| Formula | Symmetry | Case | Method | Remark | Result | experimental value |
|---|---|---|---|---|---|---|
| TlCoTe2 (thallium cobalt telluride) | P-3m1 | - | r2SCAN, intrinsic part, bands filled at 300 K | - | collinear spin Hall conductivity from r2SCAN with spins parallel to the spin current 50 ħ/e S/cm; intrinsic spin Hall conductivity calculated with r²SCAN 72 ħ/e S/cm | - |
| Y4As3S | I4/mmm | - | r2SCAN+rVV10 | - | density 5.39 g cm⁻³; E_compound − E_competing phases 0 meV/atom; cohesive energy 5.70 eV/atom; DOS at EF 0.20 per eV per atom | - |
| intermetallic In5Bi3 | I4/mcm | - | r2SCAN, from the optical spectrum | - | Drude plasma energy ħω_p 4.23 eV | - |
| Zn2SnSe4 | I-4 | - | r2SCAN, static, by perturbation theory | - | static Kurtz–Perry effective NLO coefficient dKP 44.08 pm/V; maximum static SHG coefficient for parallel polarizations 60.22 pm/V | - |
| BaNi2(AsO4)2 | R-3 | - | r2SCAN+U | without scattering by spins | r2SCAN+U phonon thermal conductivity in the a direction at 300 K from Boltzmann transport theory 4.65 W/mK; b-axis κL at 300 K from the phonon BTE with r2SCAN+U 4.65 W/mK; κph ∥ c (300 K, BTE, r2SCAN with Hubbard U) 1.85 W/mK; r2SCAN+U Boltzmann-transport lattice thermal conductivity κl along the highest-κ direction at 300 K 4.65 W/mK; orientation-averaged κph at 300 K with all elements monoisotopic (Boltzmann transport, r2SCAN with a Hubbard U correction) 3.74 W/mK | - |
| Hf2PdSb3 | P-4m2 | gap: HSE06, wavelength: 248, period: 100, width: 30, height: 150 | PBEsol, with independent particles | - | film refractive index at 248 nm 2.03; optical constant k of the film at 248 nm 2.94 | - |
| Nb5S4 (niobium sulfide) | I4/m | - | r2SCAN | - | volume per atom 17 Å3/atom | - |
| Sr3Nb5O15 | P4/mbm | (210) surface | r2SCAN | - | E_surf 1.0 J/m^2 | - |
| NiNbO4 (nickel niobium oxide) | I41md | (1 0 0)-oriented surface | r2SCAN | - | E_vac − E_VBM 7.4 eV | - |
| Zn3BeS4 | R3m | - | r2SCAN | - | ΔEf -1.0 eV/atom | - |
| CdI2-type SiS2 | - | - | r2SCAN+rVV10 | - | a-axis lattice thermal conductivity at 300 K (r2SCAN, phonon BTE) 35.53 W/mK; lattice thermal conductivity along the b axis at 300 K (BTE, r2SCAN) 35.53 W/mK; κL along c at 300 K (r2SCAN-BTE) 2.90 W/mK; mean free path above which phonons carry half of the heat at 300 K (Boltzmann transport, r²SCAN) 29.9 nm; isotopically pure average lattice thermal conductivity at 300 K (r2SCAN, BTE) 24.99 W/mK; fractional four-phonon contribution to the inverse lifetime of heat-carrying phonons at 300 K from Boltzmann transport theory at the r2SCAN level 4.0 % | - |
| Sr6N3Cl2F | P-3m1 | - | HSE06 | - | calculated direct gap Eg^dir 2.91 eV | - |
| ZnAlON | Pmc21 | - | r2SCAN | - | ΔEf -1.7 eV/atom | - |
| Li2EuSiTe4 | I-42m | - | r2SCAN | - | ΔEf -1.0 eV/atom | - |
| ZnIn2SnP4 (zinc indium tin phosphide) | I-42m | - | Boltzmann equation in r2SCAN | - | r2SCAN BTE coherent share of κ_lat at 300 K 0.18 %; lattice thermal conductivity anisotropy ratio κ_max/κ_min at 300 K (BTE, r2SCAN) 1.02; lowest directional κL at 300 K (r2SCAN, phonon BTE) 38.19 W/mK; average frequency-normalised phonon linewidth at 300 K (Boltzmann transport, r2SCAN) 0.33 %; Tr(κL)/3 at 300 K from DFT (r2SCAN) and the Boltzmann transport equation 38.47 W/mK; direction-averaged κL (r2SCAN, 300 K, 20 nm grains) 3.86 W/mK | - |
| MgB2O4 | C2/c | - | DD-r2SCANH | - | energy by which the lowest direct gap exceeds the band gap with the DD-r2SCANH functional 0.24 eV | - |
| intermetallic MgNiCu | Cmcm | - | r2SCAN | - | √⟨v_F²⟩ 6.32 10⁵ m/s; a-axis plasma energy ħω_p 5.47 eV; plasma frequency ωp along b 4.97 eV; c-axis plasma energy ħω_p 5.98 eV | - |
| PuSb | P4/mmm | - | r2SCAN | - | density 10.98 g cm⁻³; E_compound − E_competing phases 91 meV/atom; cohesive energy 3.83 eV/atom; DOS at EF 1.14 per eV per atom | PuSb (fcc, Fm-3m): density 9.86 g/cm³ |
| FeIrO4 (iron iridium oxide) | I41md | temperature: 300 | Boltzmann equation in the hybrid HSE06 | without scattering by spins | average lattice thermal conductivity at 300 K from the Boltzmann transport equation (HSE06) 17.52 W/mK; min. principal κL (300 K, BTE, HSE06) 17.30 W/mK; ratio of κL along the most conductive direction to that along the least conductive at 300 K (Boltzmann transport, HSE06) 1.04 | - |
| Tm4RhAg | F-43m | - | r2SCAN | - | volume per atom 24 Å3/atom | - |
| MgSb | P4/nmm | (101) surface | r2SCAN | - | E_surf 0.2 J/m^2 | - |
| In3AsSe6 | P-1 | - | HSE06 | - | calculated bandgap energy 1.4 eV | - |
| intermetallic BaMg2Pb2 | P4/nmm | spin-orbit: if heavy | Ziman's formula (on r2SCAN's electron-phonon coupling, with PBEsol's spin-orbit correction) | - | (1/ρ)(dρ/dT) of the phonon-limited resistivity at 300 K in r2SCAN with any SOC correction 0.343 % per K | - |
| Cu2CdGeSe3S | Cm | - | Boltzmann equation in r2SCAN | - | r2SCAN BTE coherent share of κ_lat at 300 K 2.60 %; lattice thermal conductivity anisotropy ratio κ_max/κ_min at 300 K (BTE, r2SCAN) 1.21; lowest directional κL at 300 K (r2SCAN, phonon BTE) 3.64 W/mK; average frequency-normalised phonon linewidth at 300 K (Boltzmann transport, r2SCAN) 3.57 %; Tr(κL)/3 at 300 K from DFT (r2SCAN) and the Boltzmann transport equation 3.99 W/mK | - |